Simulation summary

With HSE06@PBE, we obtain for monoclinic WMo3S6Se2 (Cm) (+4.5% biaxial strain in the (100) plane) a calculated energy gap of 0.66 eV.